Computed values

SiO2 (silica) in #36
functional: TM
remark: doubtful: it includes the strain energy of another functional's geometry
ΔEf: -2.8 eV per atom
observed: SiO2 (cristobalite): formation enthalpy = -909.5 kJ/mol, or -3.142 eV/atom (298 K, marked uncertain)